[dielectric-dependent range-separated hybrid r2SCAN] Nb on W's site beside Cl on S's site in free-standing monolayer 2H-WS2 (remark: such values missed their lab check): transition level above valence band (0/-1) = 2.78 eV, transition level below conduction band (0/-1) = 0.15 eV, transition level relative to the vacuum level (0/-1) = -3.65 eV
[DFT-r2SCAN] amorphous mixed oxide of indium, gallium and zinc in the atomic proportions 3:1:2, O atom (bonded to 1 Ga and 3 Zn; 2.65 Å from the defect) at an O vacancy (charge +2; the missing O was bonded to 1 In, 2 Ga and 1 Zn; nearest metals Zn at 2.2 Å, Ga at 2.3 Å, Ga at 2.4 Å, In at 2.5 Å and Zn at 3.4 Å) (remark: not checked against measurements; a learned potential made the glass; without the cell's charged background, about 0.2 eV higher per unit of positive charge; with the core hole its sign may differ): initial-state O 1s binding-energy shift (relative to its element's mean in the defect-free film) = 0.96 eV, initial-state O 1s binding-energy shift (relative to the same atom without the defect) = 0.53 eV
[DFT-PBEsol] α-Al2O3(0001) surface without adsorbates, band of the antisymmetric C-H stretch of CH3 bonded to Si (5 modes per cell) at the reacting site after the step SiMe3Cl → SiMe3* + Cl*, 1.4 nm² per periodic cell (remark: other bonds also changed, which the equation doesn't show; the product may have lower forms): mean length of the stretching bonds = 1.103 Å
[LAK on r2SCAN geometries] amorphous Ga-Zn-O with Ga:Zn = 5:1, Ga atom (bonded to 5 O; 3.38 Å from the defect) at an O vacancy with one H 4.0 Å away (charge +1; as H on metal; the missing O was bonded to 3 Ga; the metals nearest to the vacant site are Ga at 1.7 Å, Ga at 2.1 Å, Ga at 2.4 Å, Ga at 3.0 Å and Ga at 3.4 Å) (remark: such values missed their lab check; a learned potential made the glass; includes a lasting rearrangement of the glass): quadrupole coupling C_Q of ⁷¹Ga = -13.9 MHz
[r2SCAN+rVV10 + harmonic transition-state theory on rescaled rev-vdW-DF2 geometries and vibrations] nitrogen in-diffusion at Mo(100), 1.3 N atoms/nm², from the lowest-energy site within 2.15 Å below the surface to the lowest-energy site at a depth of 2.15–4.3 Å (remark: the same calculation in rev-vdW-DF2 missed its lab check; run without spin, though it may be magnetic): log10 of the rate constant in s⁻¹ (200 °C) = -3.6, log10 of the rate constant in s⁻¹ (300 °C) = -0.7, log10 of the rate constant in s⁻¹ (400 °C) = 1.3
[HISS] anatase (TiO2), Co atom occupying a Ti lattice site (CoTi), overall spin moment 1 μB when the defect charge is 0, 2 μB when it is -1, metastable arrangement when it is -1 (remark: the same atoms are lower as another defect; a lower electronic state was found; such barriers missed their lab check, and real ones can be far lower): classical capture barrier from the configuration-coordinate curves (electron capture at charge 0) = 1.00 eV, Marcus capture barrier (electron capture at charge 0) = 0.72 eV
[transition-state theory with Eckart tunneling on ωB97M-V//ωB97X-D3(BJ)] homogeneous gas-phase protolytic reaction between Ga(C2H5)3 and CH3CH2OH producing Ga(CH3CH2O)(C2H5)2 and C2H6 (remark: this method missed its lab check on rates): log10 of the reaction probability per collision (100 °C, high-pressure limit) = -9.7, log10 of the reaction probability per collision (200 °C, high-pressure limit) = -9.0, log10 of the reaction probability per collision (300 °C, high-pressure limit) = -8.5, log10 of the reaction probability per collision (400 °C, high-pressure limit) = -8.1
[DFT-PBEsol] zinc blende GaN with Li on 8.33% of the cation sites and Ti on 16.7% of the cation sites, stress-free, one quasi-random Ga36Ti8Li4N48 cell (remark: not checked against measurements): energy relative to the wurtzite phase = 54.8 meV per formula unit
[DFT-r2SCAN] HfSiO4 (space group I41/amd), B on Si's site next to Ti on Hf's site, in its lowest form at each charge (remark: not checked against measurements): relaxation volume (charge -1, Fermi level at the valence band top) = -11.2 Å³, relaxation volume (charge -1, Fermi level at the conduction band bottom) = -15.2 Å³, slope of the formation energy with tensile biaxial strain in the (001) plane (charge -1, Fermi level at the valence band top) = 220 meV/%, slope of the formation energy with tensile strain under uniaxial stress along [100] (charge -1, Fermi level at the valence band top, minimum over orientations) = 99 meV/%, slope of the formation energy with tensile strain under uniaxial stress along [100] (charge -1, Fermi level at the valence band top, maximum over orientations) = 110 meV/%
[ωB97X-D3(BJ)] gas-phase protolysis NiCp2 + PH3 → Ni(PH2)Cp + CpH: reaction entropy at 298 K and 1 bar = 58.6 J/(mol K), zero-point contribution to the reaction enthalpy = 5.6 kJ/mol
[a mean-field microkinetic model on RPBE//rev-vdW-DF2 (worse than guessing on published processes)] thermal ALD of ScSi on Sc/Si-terminated ScSi(010) (axes c < a < b) from Sc(Me-amd)Cp2, then Si2H6, doses: 10 Pa for 2 s then 100 Pa for 10 s, with 5 s purges, Me-amd: N,N'-dimethylacetamidinate (remark: this model missed its lab check; the model has no silicide that is richer in Si; the precursor already loosens a ligand as it lands; the model has no sink for the precursor's carbon, so any that stays limits growth; no growth of ScSi; that may be false, as this functional puts deposition too far uphill): net Sc growth per cycle (100 °C) = 0.00 atoms/nm², net Sc growth per cycle (200 °C) = 0.00 atoms/nm², net Sc growth per cycle (300 °C) = 0.00 atoms/nm², net Sc growth per cycle (400 °C) = 0.00 atoms/nm²
[DFT-PBEsol] polar orthorhombic (Pca21) ZrO2 with In on 6.25% of the cation sites and compensating vacancies on 1.56% of the O sites, (001) film at -2% biaxial strain, one quasi-random Zr30In2O63 cell, uniform polarization reversal with oxygen crossing the cation planes, through Pbcm (remark: not checked against measurements): switching barrier = 132.0 meV per formula unit, energy of the reversed state relative to the start, with the dopants left in place = 9.8 meV per formula unit, spontaneous polarization (half the charge switched along c) = 66.0 μC/cm²
[ωB97X-D3(BJ)] gaseous GeF(hmds), name: (bis(trimethylsilyl)amido)fluorogermanium: zero-point energy = 6.346 eV
[rev-vdW-DF2] CH3C(CH)O adsorbed on Al/Ru-terminated RuAl(110): net Bader charge on the adsorbate = -1.15 e, work function change on adsorption (one adsorbate per 1.01 nm²) = -0.52 eV, highest harmonic wavenumber of the adsorbate = 3040 cm-1
[r2SCAN on HSE06 geometries] α-quartz GeO2 (space group P3121, no. 152), S atom occupying an O lattice site (SO), charge +1, spin 1/2, about C1 symmetry, nucleus: S with 2 Ge at 2.26 to 2.28 Å, part of the defect and with the most spin (remark: a lower, rearranged state exists): quadrupole coupling eQVzz/h of ³³S = -24.2 MHz, net spin on the atom (in its Voronoi cell) = 0.782 electrons
[DFT-HSE06] InGaZnO4 (space group P2/m, no. 10), complex formed by interstitial O and interstitial O (O_i–O_i), cation-ordered structure, total magnetic moment 0 μB for q = +2 and 1 μB for q = +1, metastable configuration at q = +2 (remark: a lower electronic state was found; one charge is never the lowest (negative U); the pair isn't bound at some charges; one vibration describes it poorly; from an extrapolated curve; such values missed their lab check): Huang Rhys factor (charge +1, from the geometry of charge +2) = 100